Task: estimate the band alignment in G0W0 (on r2SCAN's bands) result for a PtSb2(PO4)2(P2O7)2(0001) slab in R-3, No. 148.
Answer: electron affinity by G0W0 at the most stable face 8.20 eV